DFT results

Fe2Co21B6 in Fm-3m was studied in PBE, where its density of states within about 0.4 eV of the Fermi level equals 1.055 states/eV per atom, its spin polarisation near the Fermi level equals -52.84 % and its largest spin moment on one atom equals 2.859 μB.
Nb-site W (W_Nb) in hexagonal SbNbS4 in P-6m2 (with 14.3% tungsten) was studied in PBE+D3(BJ), where its density of states within about 0.4 eV of the Fermi level equals 0.501 states/eV per atom.
Within PBE, In-site Cd (Cd_In) (next to 1 S and 3 Te) in monoclinic In2Te2S in Cm (sublattice concentration 1/12) (remark: doubtful) is found to have a density of states within about 0.4 eV of the Fermi level of 0.135 states/eV per atom.
Within SCAN, Ta2VSi3C6 in P3m1 is found to have a density of states within about 0.4 eV of the Fermi level of 0.351 states/eV per atom.
Within optB88-vdW, antiperovskite MgCNi3 (remark: doubtful) is found to have a density of states within about 0.4 eV of the Fermi level of 0.659 states/eV per atom.
Within PBE, RuPdSi4 in R-3m is found to have a density of states within about 0.4 eV of the Fermi level of 0.355 states/eV per atom.
A neutral vacant Pt site (Va_Pt) in cubic MnPtSb in F-43m (24-atom supercell) was studied in PBEsol, where its density of states within about 0.4 eV of the Fermi level equals 0.344 states/eV per atom, its spin polarisation near the Fermi level equals 49.08 %, its net spin moment of the cell equals 32.58 μB and its largest spin moment on one atom equals 4.008 μB.
Within PBEsol, a neutral vacant N site (Va_N) (next to 3 Ti and 3 Zr) in rhombohedral Zr2Ti2CN3 in R3m (32-atom supercell) is found to have a density of states within about 0.4 eV of the Fermi level of 0.336 states/eV per atom.
orthorhombic Co3Ni3Cd2N2 in Pmmm was studied in r2SCAN, where its density of states within about 0.4 eV of the Fermi level equals 0.517 states/eV per atom, its spin polarisation near the Fermi level equals -55.91 % and its largest spin moment on one atom equals 1.357 μB.
Within PBEsol, Al-site Cd (Cd_Al) (site 2 of 4) in trigonal IrAl in P3m1 (-3% (0001) epitaxial strain, dopant fraction 1/16) is found to have a density of states within about 0.4 eV of the Fermi level of 0.555 states/eV per atom.
Within rVV10, trigonal Hf2S2SeTe in P3m1 (remark: doubtful: the average over energy may be far from the value at the Fermi level itself, and can even change the other way) is found to have a density of states within about 0.4 eV of the Fermi level of 0.247 states/eV per atom.
Within r2SCAN, N-site P (P_N) (next to 3 Hf and 3 Ti) in trigonal Ti2HfCN2 in P3m1 (with 12.5% phosphorus) is found to have a density of states within about 0.4 eV of the Fermi level of 0.329 states/eV per atom.